GGA-PBEsol predicts that the tantalum niobium nitride Ta2NbN3 in P-62c, no. 190 has an average DOS within approximately ±0.4 eV of the Fermi level of 0.116 states/eV per atom, a Voigt–Reuss–Hill shear modulus of 190.5 GPa, a Young's modulus (Voigt–Reuss–Hill average) of 476.8 GPa, a second-order elastic constant C11 of 545.5 GPa, a second-order elastic constant C12 of 221.5 GPa and a second-order elastic constant C13 of 164.4 GPa.
GGA-PBEsol gives YScIn2N4 in R-3m (+1.6% uniaxial strain along [0001]) a calculated band-gap energy of 1.81 eV.
HSE06+D3(BJ) predicts that Br2ClTl in P1, no. 1 has a mean atomic volume of 30.0 Å^3/atom.
r²SCAN gives Mg4O2S3Sr in Cm, no. 8 a ΔEf of -2.07 eV atom⁻¹.
rev-vdW-DF2 gives antiperovskite Ca3SnO in Pm-3m (+0.75% biaxial strain in the (111) plane) (remark: without LO-TO splitting) a highest optical phonon frequency at Γ of 324 cm⁻¹.
GAM predicts that intermetallic HfNbZn6 in P4/mmm, no. 123 has a ΔEf of -0.10 eV atom⁻¹.
DSH gives Cd5S4Te in I-4, no. 82 a calculated band-gap energy of 2.27 eV. Experiment gives CdS0.8Te0.2 (alloy, wurtzite, P63mc) an optical gap of 2.0 eV (film, direct allowed transition, optical transmission).
LDA predicts that Al2As3BiGa2 in R3m, no. 160 has an average DOS within approximately ±0.2 eV of the Fermi level of 0.040 states/eV per atom.